{"compound": "TiAg4Se4", "space_group": "I-42m", "system": "vanadium atom occupying a Ti lattice site, site fraction 1/4", "method": "r2SCAN meta-GGA", "net spin magnetization integrated over the cell [μ_B]": 1, "maximum spin magnetic moment on a single atom [μ_B]": 1.188}
{"compound": "Rb3NiO2", "space_group": "P42/mnm", "system": "Co substituting for Ni, 1 in 4", "method": "r2SCAN meta-GGA", "net spin magnetization integrated over the cell [μ_B]": 5, "maximum spin magnetic moment on a single atom [μ_B]": 1.748}
{"compound": "ordered WSe0.5Te1.5", "space_group": "P-3m1", "system": "P atom occupying a Se lattice site (PSe), site fraction 1/8", "method": "DFT-LDA", "remark": "doubtful: the moment doesn't fit the electron count, so bands are partly filled on this k-mesh", "net spin magnetization integrated over the cell [μ_B]": 0.545, "maximum spin magnetic moment on a single atom [μ_B]": 0.145}
{"compound": "Cd2RaP2", "space_group": "P-3m1", "system": "Ge atom occupying a P lattice site (GeP), site fraction 1/12", "method": "MGGAC", "remark": "doubtful: the moment doesn't fit the electron count, so bands are partly filled on this k-mesh", "net spin magnetization integrated over the cell [μ_B]": 0.556, "maximum spin magnetic moment on a single atom [μ_B]": 0.102}
{"compound": "BaLi2SiTe4", "space_group": "I-42m", "system": "neutral Li antisite on the Si site (LiSi), 32-atom host supercell", "method": "r2SCAN+D4", "remark": "doubtful: the moment doesn't fit the electron count, so bands are partly filled on this k-mesh", "net spin magnetization integrated over the cell [μ_B]": 2.785, "maximum spin magnetic moment on a single atom [μ_B]": 0.276}
{"compound": "CrTiAs", "space_group": "P-62m", "system": "Al atom occupying an As lattice site (AlAs) (next to 6 Cr and 3 Ti), site fraction 1/9", "method": "HSE06 hybrid DFT", "remark": "doubtful", "net spin magnetization integrated over the cell [μ_B]": 5.599}
{"compound": "eulytine (bismuth orthosilicate)", "system": "Re atom occupying a Bi lattice site (ReBi), site fraction 1/8", "method": "DFT (PBEsol)", "net spin magnetization integrated over the cell [μ_B]": 2}
{"compound": "Mn2YSi", "space_group": "R3m", "system": "neutral vacant Si site (VSi), 32-atom host supercell", "method": "DFT (PBEsol)", "remark": "doubtful", "net spin magnetization integrated over the cell [μ_B]": 0.335, "maximum spin magnetic moment on a single atom [μ_B]": 0.688}
{"compound": "Y4N2STe2", "space_group": "C2/m", "system": "neutral vacant Te site (VTe), 27-atom host supercell", "method": "DFT (PBEsol)", "remark": "doubtful: the moment doesn't fit the electron count, so bands are partly filled on this k-mesh", "net spin magnetization integrated over the cell [μ_B]": 0.673, "maximum spin magnetic moment on a single atom [μ_B]": 0.030}
{"compound": "HgSrO2", "space_group": "R-3m", "system": "In atom occupying a Hg lattice site (InHg), site fraction 1/7", "method": "WC", "net spin magnetization integrated over the cell [μ_B]": 0.935, "maximum spin magnetic moment on a single atom [μ_B]": 0.267}
{"compound": "2H-NbSe2", "space_group": "P63/mmc", "system": "Cr substituting for Nb, 1 in 8", "method": "HSEsol", "remark": "doubtful: the cells may be in different spin or electronic states, so their differences needn't come from the stated change", "net spin magnetization integrated over the cell [μ_B]": 0.991}
{"compound": "Ga2S3 (gallium(III) sulfide)", "space_group": "I41md", "system": "Co atom occupying a Ga lattice site (CoGa), site fraction 1/16", "method": "DFT (PBEsol)", "net spin magnetization integrated over the cell [μ_B]": 2, "maximum spin magnetic moment on a single atom [μ_B]": 1.362}
{"compound": "Cu2CoSnS4 (copper cobalt tin sulfide)", "space_group": "I-42m", "system": "Mn atom occupying a Cu lattice site (MnCu), site fraction 1/8", "method": "vdW-DF-cx", "remark": "doubtful: the moment doesn't fit the electron count, so bands are partly filled on this k-mesh", "net spin magnetization integrated over the cell [μ_B]": 4.672, "maximum spin magnetic moment on a single atom [μ_B]": 4.143}
{"compound": "Li5PS", "space_group": "P4/mmm", "system": "C substituting for P, 1 in 8", "method": "r2SCAN meta-GGA", "net spin magnetization integrated over the cell [μ_B]": 1, "maximum spin magnetic moment on a single atom [μ_B]": 0.485}
{"compound": "Ba2UMnO6", "space_group": "Fm-3m", "system": "neutral Mn-on-U antisite, 40-atom cell", "method": "AM05+U", "net spin magnetization integrated over the cell [μ_B]": 21, "maximum spin magnetic moment on a single atom [μ_B]": 4.511}
{"compound": "double perovskite calcium orthotellurate", "system": "P atom occupying an O lattice site (PO) (site 2 of 3), site fraction 1/24", "method": "r2SCAN meta-GGA", "net spin magnetization integrated over the cell [μ_B]": 1, "maximum spin magnetic moment on a single atom [μ_B]": 0.454}
{"compound": "Sn2GeS2Se4", "system": "Bi atom occupying a Sn lattice site (BiSn) in a sheet, 25% Bi doping", "method": "TASK", "remark": "doubtful", "net spin magnetization integrated over the cell [μ_B]": 0.333, "maximum spin magnetic moment on a single atom [μ_B]": 0.045}
{"compound": "RaCa2Sb2", "space_group": "P-3m1", "system": "Sn substituting for Sb, 1 in 12", "method": "AM05", "net spin magnetization integrated over the cell [μ_B]": 1, "maximum spin magnetic moment on a single atom [μ_B]": 0.336}
{"compound": "rhombohedral potassium niobate", "space_group": "R3m", "system": "Sc atom occupying a Nb lattice site (ScNb), site fraction 1/7", "method": "DFT (PBEsol)", "remark": "doubtful", "net spin magnetization integrated over the cell [μ_B]": 1.999}
{"compound": "Cs2GeAs2", "space_group": "Ibam", "system": "neutral Ge antisite on the As site (GeAs), 30-atom host supercell", "method": "DFT (PBEsol)", "net spin magnetization integrated over the cell [μ_B]": 1, "maximum spin magnetic moment on a single atom [μ_B]": 0.248}
{"compound": "Li2AlBS4", "space_group": "I-4", "system": "Si substituting for B, 1 in 8", "method": "DFT (PBEsol)", "remark": "doubtful: the moment doesn't fit the electron count, so bands are partly filled on this k-mesh", "net spin magnetization integrated over the cell [μ_B]": 0.750, "maximum spin magnetic moment on a single atom [μ_B]": 0.144}
{"compound": "ordered PbHf0.75Ti0.25O3", "space_group": "Pm", "system": "Al atom occupying a Pb lattice site (AlPb) (site 3 of 3), site fraction 1/8", "method": "BEEF-vdW", "net spin magnetization integrated over the cell [μ_B]": 1.001, "maximum spin magnetic moment on a single atom [μ_B]": 0.206}
{"compound": "ordered Cd0.5Zn0.5O", "space_group": "Cm", "system": "neutral vacant Zn site (VZn) (site 3 of 4), 32-atom host supercell", "method": "BEEF-vdW", "remark": "doubtful: the moment doesn't fit the electron count, so bands are partly filled on this k-mesh", "net spin magnetization integrated over the cell [μ_B]": 1.806, "maximum spin magnetic moment on a single atom [μ_B]": 0.331}
{"compound": "ErRb3P2O8", "space_group": "P-3m1", "system": "Cs atom occupying a Rb lattice site (CsRb) (12-fold site), 16.7% Cs doping", "method": "r2SCAN meta-GGA", "net spin magnetization integrated over the cell [μ_B]": 6, "maximum spin magnetic moment on a single atom [μ_B]": 2.922}